Formula & Space group & Method & Mean distance between the cesium site and the 7 closest atoms [angstrom] \\
\hline
CsGeI₃ & P2₁/m & DFT (PBE) & 4.086 \\